{"compound": "S at the grain boundary of a Σ7 (321)[-111] symmetric tilt bicrystal of fcc Cu", "system": "solute concentration per unit boundary area: 1.05 nm⁻²", "method": "RPBE", "remark": "the same calculation in r2SCAN missed its lab check", "min. E_seg, E(most stable segregation site) − E(most stable site in bulk Cu) [eV]": -0.91}